First-principles data

[r2SCAN] RbLi2SnF8 (space group P-1): average electron effective mass = 24.00 m_0
[r2SCAN+U] AlVWO6 (space group P-31c): mean Bader basin volume V_Bader of Al = 3.1 Å^3, mean Bader basin volume V_Bader of V = 8.2 Å^3, mean Bader basin volume V_Bader of W = 8.4 Å^3, mean Bader basin volume V_Bader of O = 11.9 Å^3
[r2SCAN] Ag5BiS4 (space group Immm): Ag 4d orbital occupancy per atom = 9.8, VBM-referenced center of mass of the occupied Ag 4d partial DOS = -3.78 eV, Bi 6s orbital occupancy per atom = 2.0, VBM-referenced center of mass of the occupied Bi 6s partial DOS = -10.82 eV, Bi 6p orbital occupancy per atom = 2.1, S 3p orbital occupancy per atom = 4.9
[r2SCAN+rVV10] C17H12ClNO2 (space group P-1): mean Bader basin volume V_Bader of C = 10.0 Å^3, mean Bader basin volume V_Bader of H = 5.8 Å^3, mean Bader basin volume V_Bader of O = 15.7 Å^3, mean Bader basin volume V_Bader of N = 12.3 Å^3, mean Bader basin volume V_Bader of Cl = 31.0 Å^3
[r2SCAN+rVV10] Rb2MnSc2Se6 (space group C2/m): electron effective mass along the b axis = 1.3 m_0, electron effective mass m_e* at 4° from a = 1.8 m_0, effective electron mass at 4° to the ab-plane normal = 6.0 m_0
[r2SCAN] SrAuIn2Ge (space group I4mm): V/N = 24.7 Å^3/atom
[HSE06] K2OsO3 (space group P63/m): largest magnitude of the magnetisation integrated over one Os-centred atomic sphere = 0.73 μ_B, largest magnitude of the magnetisation integrated over one O-centred atomic sphere = 0.18 μ_B
[r2SCAN+rVV10] NH4GaF4 (space group I4/mcm): density = 3.16 g/cm³
[HSE06] TlIO3 (space group R3m): calculated band gap = 3.80 eV
[HSE06] Ti2GeC MAX phase (space group P63/mmc): calculated band gap = 0.00 eV; vs expt.: band gap = 0 eV (a metal, no gap)
[r2SCAN] Li4Pu3AsS8 (space group R-3m): Pu 6d orbital occupancy per atom = 2.1, Pu 5f orbital occupancy per atom = 5.3, VBM-referenced center of mass of the occupied Pu 5f partial DOS = -0.71 eV, As 4s orbital occupancy per atom = 1.9, VBM-referenced center of mass of the occupied As 4s partial DOS = -10.46 eV, As 4p orbital occupancy per atom = 2.4
[r2SCAN] LaTiPt2Zn (space group I-4m2): abs. cross section per particle volume (small sphere in water, 400–700 nm) = 17 μm²/μm³, abs. cross section per particle volume (small sphere in water, 700–1350 nm) = 6.3 μm²/μm³